* amorphous InGaZnO4 cooled from the melt at 270 K/ps, O atom (bonded to 1 In and 3 Zn; 3.84 Å from the defect) at an O vacancy (charge +2; the missing O was bonded to 1 In, 1 Ga and 1 Zn; nearest metals In at 1.9 Å, Zn at 2.0 Å, Ga at 2.5 Å, Ga at 3.1 Å and Ga at 3.3 Å): HSE06 on r²SCAN geometries (remark: such values missed their lab check; a learned potential made the glass) electric quadrupole coupling constant C_Q of the O-17 nucleus 2.25 MHz